DFT results

| crystal | space group | system | theory | calculated E_gap [eV] |
|---|---|---|---|---|
| orthorhombic VNbSe5 | Pnma, no. 62 | - | DFT-HSE06 | 0.00 |
| orthorhombic TiZrC | Pmmn, no. 59 | - | PBEsol+DMFT | 0.00 |
| rhombohedral Mo2BaK2O8 | R-3m, no. 166 | -1% axial strain in the [1-100] direction | DFT-HSE06 | 5.97 |
| monoclinic SnAuPd4 | C2/m, no. 12 | +1.5% axial strain in the [001] direction | HSEsol | 0.00 |
| Al2BAs3 | I-4m2 | at 4 GPa | DFT (LDA) | 0.67 |
| trigonal CrTaSiC3 | P3m1, no. 156 | - | LAK | 0.00 |
| tetragonal Ti3Sr2BaO9 | P4/mmm, no. 123 | same cell size and shape as BaSr2Hf3O9 | DFT-HSE06 | 2.88 |
| monoclinic Bi2Ga2In3 | C2/m, no. 12 | - | DFT-PBEsol | 0.00 |